Simulation summary

DFT-r2SCAN run on zinc blende indium(III) phosphide [F-43m], neutral vacancy on the P sublattice, 32-atom host supercell (remark: doubtful) finished: cell spin magnetic moment = 0.332 μ_B, maximum atom-resolved spin moment = 0.024 μ_B
r2SCAN+rVV10 run on GaIn3Se2S2 [P3m1], P-for-S substitution (site 2 of 2), 1 out of 8 (remark: doubtful: the moment doesn't fit the electron count, so bands are partly filled on this k-mesh) finished: cell spin magnetic moment = 0.556 μ_B, maximum atom-resolved spin moment = 0.088 μ_B
HSEsol run on Mg3Sb2 (magnesium antimonide) [C2/m], neutral vacancy on the Mg sublattice (6-fold site), -2% biaxial strain in the (10-10) plane, 30-atom supercell (remark: doubtful) finished: cell spin magnetic moment = 0.000 μ_B
PBE+D3 run on InGaS2 [P-6m2], P substituting for S (next to 3 Ga), 6.25% P (remark: doubtful: the moment doesn't fit the electron count, so bands are partly filled on this k-mesh) finished: cell spin magnetic moment = 0.555 μ_B, maximum atom-resolved spin moment = 0.083 μ_B
PBE+D3(BJ) run on ZnIn2S4 (ZIS) [I4_1/amd], neutral antisite Zn on the In sublattice, 28-atom host supercell (remark: doubtful: the moment doesn't fit the electron count, so bands are partly filled on this k-mesh) finished: cell spin magnetic moment = 0.781 μ_B, maximum atom-resolved spin moment = 0.110 μ_B
AM05 run on cubic calcium zirconium oxide [Pm-3m], Nb-for-Zr substitution, with 25% niobium (remark: doubtful) finished: cell spin magnetic moment = 0.125 μ_B, maximum atom-resolved spin moment = 0.030 μ_B
DFT-r2SCAN run on ordered Sc0.5Ga0.5N [R-3m], Si-for-N substitution, 1 out of 14 (remark: doubtful: the moment doesn't fit the electron count, so bands are partly filled on this k-mesh) finished: cell spin magnetic moment = 0.781 μ_B, maximum atom-resolved spin moment = 0.133 μ_B
WC run on CuCrS2 [R3m], Br substituting for S (6-fold site), 1 in 14 (remark: doubtful: the moment doesn't fit the electron count, so bands are partly filled on this k-mesh) finished: cell spin magnetic moment = 21.48 μ_B, maximum atom-resolved spin moment = 2.788 μ_B